{"formula": "La4Sn3", "sg": "I-43d", "xc": "DFT (PBEsol)", "formation enthalpy [eV atom⁻¹]": -0.79}
{"formula": "TaWGeSi3", "sg": "Amm2", "xc": "PET-OMat-S (machine-learned potential)", "formation enthalpy [eV atom⁻¹]": -0.26}
{"formula": "Zr6VTe2", "sg": "P-62m", "xc": "DFT (PBE)", "remark": "doubtful: it includes the strain energy of another functional's geometry", "formation enthalpy [eV atom⁻¹]": -0.44}
{"formula": "Co2ZrSi2", "sg": "I4/mmm", "xc": "DFT (PBE)", "remark": "doubtful: it includes the strain energy of another functional's geometry", "formation enthalpy [eV atom⁻¹]": -0.81}
{"formula": "ordered Zr0.5Ti0.5NbB4", "sg": "Cmmm", "xc": "DFT (PBEsol)", "formation enthalpy [eV atom⁻¹]": -0.94}
{"formula": "HfGeO4", "sg": "Cmmm", "xc": "MACE-MPA-0+D3(BJ) (machine-learned potential)", "formation enthalpy [eV atom⁻¹]": -2.75}
{"formula": "Sc6YGa3N10", "sg": "Amm2", "xc": "PET-MAD-S 1.6 (machine-learned potential)", "formation enthalpy [eV atom⁻¹]": -1.52}
{"formula": "ordered Ga0.5Al0.5Sb0.25As0.75", "sg": "R3m", "xc": "DFT-LDA", "remark": "doubtful: it includes the strain energy of another functional's geometry", "formation enthalpy [eV atom⁻¹]": -0.31}
{"formula": "BiSbSe3", "sg": "Pnma", "xc": "DFT (PBE)", "formation enthalpy [eV atom⁻¹]": -0.31}
{"formula": "Sb2SeTe2", "sg": "P21/m", "xc": "DFT (PBE)", "formation enthalpy [eV atom⁻¹]": -0.16}
{"formula": "ordered BiSbSe0.5Te2.5", "sg": "Cm", "xc": "PET-OMAD-S (machine-learned potential)", "formation enthalpy [eV atom⁻¹]": -0.20}
{"formula": "HfVSe2Te2", "sg": "Pm", "xc": "PET-OMat-S (machine-learned potential)", "remark": "doubtful: it includes the strain energy of another functional's geometry", "formation enthalpy [eV atom⁻¹]": -0.75}